First-principles data

Compound; Symmetry; System; Functional; Remark; Result
4H-SiC; P6_3mc; B_C–F_i center, in its lowest form at each charge; HSE06 hybrid DFT; not checked against measurements; "CTL (+1/0) referenced to the valence band edge, cell volume changed hydrostatically by -1.5% 0.600 eV; CTL (+1/0) referenced to the valence band edge, cell volume changed hydrostatically by +1.5% 0.567 eV; CTL (+1/0) referenced to the valence band edge, -2% in-plane biaxial strain on (001) 0.521 eV; defect level E(+1/0) − Ev in the most stable orientation, uniaxially stressed along [100] to -1% strain 0.540 eV; defect level E(+1/0) − Ev in the most stable orientation, uniaxially stressed along [100] to +1% strain 0.574 eV"
α-quartz SiO2; P3221; interstitial Au, in its lowest form at each charge; HSE06 hybrid DFT; "the supercell may bias an open shell's anisotropy; not checked against measurements"; "CTL (+2/+1) referenced to the valence band edge, cell volume changed hydrostatically by -1.5% 0.646 eV; CTL (+2/+1) referenced to the valence band edge, cell volume changed hydrostatically by +1.5% 0.555 eV; CTL (+2/+1) referenced to the valence band edge, -2% in-plane biaxial strain on (001) 0.699 eV; CTL (+2/+1) referenced to the valence band edge, +2% in-plane biaxial strain on (001) 0.478 eV; defect level E(+2/+1) − Ev in the most stable orientation, uniaxially stressed along [100] to -1% strain 0.639 eV; defect level E(+2/+1) − Ev in the most stable orientation, uniaxially stressed along [100] to +1% strain 0.575 eV"